[r²SCAN+rVV10] Li2CaSnS4 [I-42m]: formation energy = -1.4 eV/atom
[DFT-PBE] cobalt rhodium telluride (CoRh2Te4) [Fd-3m]: formation energy = -0.3 eV/atom
[DFT-r2SCAN] lanthanum iron tungsten nitride (La2FeWN5) [P4/mmm]: formation energy = -1.1 eV/atom
[r²SCAN+U] strontium manganese oxide (Sr4Mn4O11) [Amm2]: formation energy = -2.6 eV/atom
[r²SCAN+rVV10] tungsten nickel phosphide (WNiP2) [P6_3/mmc]: formation energy = -0.5 eV/atom
[DFT-r2SCAN] Fe7As [I4/mmm]: formation energy = 0.0 eV/atom
[r²SCAN+rVV10] Heusler Pd2YSb: formation energy = -0.9 eV/atom
[DFT-r2SCAN] strontium europium telluride (SrEuTe2) [R-3m]: formation energy = -2.0 eV/atom